DFT results

monoclinic HfO2, vacancy-Zr pair (v_O–Zr_Hf), charge 0, on the O site with 4 Hf at 2.14 to 2.25 Å | r²SCAN (remark: the vacancy's electrons may be shared out unevenly) | q_Bader(O) for one atom 2.8 Å from the defect center: -1.36 e | q_Bader(O) for one atom 3.0 Å from the defect center: -1.30 e | Bader charge on a single O atom at 3.1 Å from the defect centre, the lower of 2 distinct values there: -1.38 e | O QTAIM charge (single atom, 3.1 Å from the defect centre, higher-valued of 2 site types there): -1.30 e | q_Bader(O) for one atom 3.3 Å from the defect center: -1.37 e | q_Bader(O) for one atom 3.5 Å from the defect center: -1.30 e
AlN(10-10) passivated with one NH2 group on every outermost Al and one H atom on every outermost N, band of the wag of NH2 bonded to Al and Hf (mixed with the twist of NH2 bonded to Al and Hf; one mode per cell) at the reacting site after the step N-H* + HfCl4 → N-HfCl3* + HCl, 0.9 nm² cell | rev-vdW-DF2 (remark: not checked against measurements; the product may have lower forms) | IR intensity per cell with the field normal to the surface: 34 km/mol
4H-SiC, vanadium on the C site, 4H polytype, quasi-cubic (k) C site, neutral, 3 unpaired electrons, V relaxed off the site, like an interstitial beside a vacancy | r2SCAN + T-matrix (remark: not checked against measurements; leaves out scattering by the defect's spin or reorientation) | ν_res for phonon scattering: 5.5 THz
Ba-Mo co-doped m-HfO2 (P21/c), 6.25 cat% Ba and 6.25 cat% Mo, stress-free, one quasi-random Hf28Ba2Mo2O64 cell | r2SCAN+rVV10 | average effective coordination number of O: 3.0 | average bond length of O: 2.093 Å
tetragonal P42/nmc HfO2 with Al substituting 6.25% of the cation sites and charge-compensating vacancies on 1.56% of the O sites, clamped to the polar phase's (111) plane at -2% biaxial strain, in its own lowest orientation, one quasi-random Hf30Al2O63 cell | GGA-PBEsol (remark: the same calculation in r2SCAN+rVV10 missed its lab check; the polar phase is strongly distorted; the tetragonal cell is distorted, and is tetragonal only on average) | relative energy (polar Pca2_1 film = 0): 2.7 meV per formula unit
inward N diffusion at Rh(100), 1.7 N atoms/nm², from its most stable site on the surface to that up to 2.15 Å deep | RPBE on rescaled rev-vdW-DF2 geometries | overall activation barrier Ea (not ZPE-corrected): 1.57 eV
amorphous In-Ga-Zn-O (In:Ga:Zn = 10:1:1), O atom (bonded to 4 In; 3.57 Å from the defect) at interstitial H (charge -1; as H on metal; nearest metals In at 1.8 Å, In at 1.9 Å, Ga at 3.1 Å, Ga at 3.3 Å and In at 3.3 Å) | r²SCAN (remark: such values missed their lab check; a learned potential made the glass; usually not the lowest form at this charge; includes a lasting rearrangement of the glass) | ¹⁷O NMR quadrupolar coupling parameter C_Q: 2.64 MHz | EFG asymmetry parameter η: 0.74
methylated amorphous SiO2 (a model of SiOCH), with 2.8 Si-CH3 and 1.4 OH per nm², bis(ethylcyclopentadienyl)ruthenium adsorbed on a full inhibitor layer of acetic acid (bound by AcOH + OH* → C2H3O2* + H2O; 0.7 per nm²), 1.45 nm² cell | optB88-vdW//r2SCAN+rVV10 (remark: not checked against measurements; one patch of a glass that a learned potential made; the slab may have a lower form) | energy of molecular adsorption, with negative values meaning bound: -0.95 eV
V_O near the a-Al2O3/bixbyite-In2O3(001) interface, 2.4 Å into the bixbyite In2O3 from interface 1 | HISS (remark: one site in one model; a metastable level in HSE06; the same calculation in HSE06 missed its lab check) | position of the +2/+1 defect level above the bixbyite In2O3 valence band maximum: 3.53 eV | position of the +1/0 defect level above the bixbyite In2O3 valence band maximum: 3.36 eV
iron interstitial embedded in the layer of an unsupported 2H-MoTe2 monolayer | rev-vdW-DF2 (remark: not checked against measurements) | E_form (neutral, bcc Fe reference): 1.29 eV
pristine Ru(0001), tetrakis(tert-butoxo)hafnium adsorbed on a full inhibitor layer of trimethoxy(propyl)silane (bound by Si(nPr)(OMe)3 → SiC6H15O3* + ½ H2; 1.9 per nm²), 1.57 nm² cell, gas at 10 Pa | transition-state theory on rev-vdW-DF2//r2SCAN+rVV10 (remark: not checked against measurements; with estimated vibrations) | lg θeq for molecular adsorption at 250 °C, with no reactions considered: -9.9
amorphous SiO2 on amorphous InGaZnO4 (model 2), interstitial H (charge +1; 0.1 Å into the amorphous InGaZnO4 from the interface; nearest its centre are H at 0.0 Å, O at 1.0 Å and O at 2.1 Å) in a stack | PBEsol on HSE06 geometries (remark: atoms' shifts narrowly missed their lab check; one small model of the interface) | change in initial-state O 1s binding energy caused by the defect at one atom 1.0 Å from its centre: 2.19 eV | change in initial-state O 1s binding energy caused by the defect at one atom 2.1 Å from its centre: 0.75 eV | change in initial-state Zn 2p binding energy caused by the defect at one atom 2.4 Å from its centre: 0.70 eV | change in initial-state Zn 2p binding energy caused by the defect at one atom 2.5 Å from its centre: 0.74 eV | change in initial-state Si 2p binding energy caused by the defect at one atom 2.5 Å from its centre: 0.46 eV | change in initial-state O 1s binding energy caused by the defect at one atom 2.6 Å from its centre: 0.51 eV
the reaction 2 MoOF4(g) + 3/4 Si2H6(g) → Mo(s) + MoO2F2(g) + 3/2 SiF4(g) + 9/4 H2(g) | optB88-vdW//rev-vdW-DF2 (remark: this method missed its lab check, putting depositions too far uphill) | reaction energy without zero-point or thermal corrections: -5.62 eV | Gibbs reaction energy at 200 °C, all gases at 1 bar each: -6.62 eV | Gibbs reaction energy at 300 °C, all gases at 1 bar each: -6.81 eV | Gibbs reaction energy at 400 °C, all gases at 1 bar each: -7.01 eV
RuAl [Pm-3m] | r²SCAN (remark: not checked against measurements) | bulk ballistic conductance per unit area along [001] at room temperature: 1.27 ×10¹⁵ S/m²
the fcc Cu(111) / 15 atomic planes of N-terminated rock-salt TiN(111) / fcc Cu(111) junction, listed from the bottom up, matched at 13:9:13 surface cells, strained by up to 1%, each crystal's close-packed rows turned from the last one's by 14° then 14°, the two leads aligned | r²SCAN (remark: this method missed its lab check; an idealized interface) | interfacial adhesion energy of the top Cu on TiN: 1.85 J m⁻²
zinc selenide (ZnSe) [F-43m], (111) extrinsic stacking fault, repeated every 52 Å | r²SCAN (remark: not checked against measurements) | calculated energy gap Eg of the pristine crystal (no fault): 1.875 eV